LC-ωPBE-D3(BJ)/SMD//B3LYP-D4 gives the solution-phase reaction H2O + Ga(OH)2(NHGaF(OH)(H2O))(H2O) → Ga(OH)2(NH2)(H2O) + GaF(OH)2(H2O) (H2O solvent) (solutes in molecular (undissociated) form, 1 M in pure water, implicit solvation only) (remark: checked against only a few measurements) a Gibbs free energy of reaction at 25 °C of -1.0 kJ/mol.

HSE06 ΔSCF on r²SCAN+rVV10 geometries gives a Si atom (in H2ISi; bonded to 2 H and I, and to Ge of the surface) of reacted SiH2I2 (split into H2ISi (on Ge) and I (on Si)) on dimerized (100) face of Si0.5Ge0.5, each dimer carrying OH on its silicon atom and H on its germanium atom, with the OH groups zigzagging from side to side along the row (surface concentration Γ = 0.82 nm⁻²) (remark: its lab check passed, but had no case like this; one random arrangement of the alloy; other products may be lower) an EB(Si 2p3/2) (adsorbate-free surface E_vac = 0, calibrated to one experimental line) of 105.30 eV and a Si 2p3/2 binding energy shift relative to the substrate peak of 1.57 eV.